{"formula": "GaN (gallium nitride)", "case": "In-on-Ga substitution, direction-averaged, at a neutral defect density of 1e20 cm^-3", "xc": "HSE06 (partly with r2SCAN force constants) + T-matrix and Boltzmann transport", "remark": "the same calculation in r2SCAN missed its lab check", "relative lowering of the 300 K lattice thermal conductivity [%]": 37, "defect-induced thermal resistivity at 300 K [m K/kW]": 2.4}
{"formula": "c-BN", "case": "Cu at an interstitial site, -1 charge state, 1 × 10²⁰ defects per cm³, excluding phonon scattering by free carriers", "xc": "r2SCAN + T-matrix and Boltzmann transport", "remark": "this method missed its lab check on dopants that give free carriers; the defect's scattering is probably a little low", "relative lowering of the 300 K lattice thermal conductivity [%]": 70, "defect-induced thermal resistivity at 300 K [m K/kW]": 2.8}
{"formula": "diamond (C)", "case": "Si at a substitutional site, uncharged defects, concentration 1×10^20 cm^-3", "xc": "HSE06 (partly with r2SCAN force constants) + T-matrix and Boltzmann transport", "remark": "the same calculation in r2SCAN missed its lab check", "relative lowering of the 300 K lattice thermal conductivity [%]": 61, "defect-induced thermal resistivity at 300 K [m K/kW]": 0.59}
{"formula": "zinc-blende GaAs", "sg": "F-43m", "case": "Ag on Ga's site, charge -2, no free-carrier scattering, 1e20 defects/cm³", "xc": "r2SCAN + T-matrix and Boltzmann transport", "remark": "this method missed its lab check on dopants that give free carriers; the defect's scattering is probably a little low", "relative lowering of the 300 K lattice thermal conductivity [%]": 44, "defect-induced thermal resistivity at 300 K [m K/kW]": 18}